{"compound": "amorphous Si4O5N2", "system": "one CO2 molecule, at one cell's lowest site, centred 2.58 Å from the nearest atom of the undisturbed glass, closest contact C to O 2.68 Å", "method": "PBE0-D3(BJ) on r²SCAN+rVV10 geometries", "remark": "not checked against measurements; a learned potential made the glass; for the intact gas, which may also react with the glass", "solution energy (from the free gas, negative if bound) [eV]": -0.23}
{"compound": "O monovacancy near the interface of SnO(001) capped with amorphous Al2O3", "system": "1.1 Å into the amorphous Al2O3 from interface 1, total charge +1, reaction: H in the O vacancy → the vacancy + H on a nearby anion", "method": "r²SCAN+rVV10", "remark": "one path at one site in one model; not checked against measurements", "forward barrier [eV]": 2.13, "reverse barrier [eV]": 1.46, "reaction energy (final less initial state) [eV]": 0.67}
{"compound": "amorphous In-Ga-Zn-O (In:Ga:Zn = 2:1:2)", "system": "O atom (bonded to 2 In and 1 Zn; to 2 In and 2 Zn without the defect; 3.78 Å from the defect) at interstitial H (charge +1; as a hydroxyl; nearest metals Zn at 2.5 Å, Zn at 2.5 Å, Zn at 2.5 Å, In at 2.6 Å and In at 2.7 Å)", "method": "r2SCAN", "remark": "not checked against measurements; a learned potential made the glass; the structure isn't a minimum in HSE06; without the cell's charged background, about 0.2 eV higher per unit of positive charge; with the core hole its sign may differ", "initial-state O 1s binding-energy shift (relative to its element's mean in the defect-free film) [eV]": -0.47, "initial-state O 1s binding-energy shift (relative to the same atom without the defect) [eV]": -0.63}
{"compound": "electron-attachment-induced CF3 loss from gas-phase Si(CF3)Cl giving SiCl⁻", "method": "r²SCAN-D4//ωB97X-D3(BJ)", "remark": "not checked against measurements", "thermochemical threshold energy at 0 K [eV]": 1.31}